Simulation summary

At the HSE06 level, a Si vacancy with added 3 H near the interface of pseudomorphic Si0.75Ge0.25 on Si(001) (3.4 Å into the Si0.75Ge0.25 from interface 1) (remark: one site in one model) shows a net spin moment (charge state +1) of 0.00 μB.